Computed values

- HfCo2 (Fd-3m): optB88-vdW magnetization M 0.15 μB per atom
- ordered Ge0.5Si0.5O2 (C2, No. 5), fixed SnSiO4 cell: WC calculated electronic band gap 4.08 eV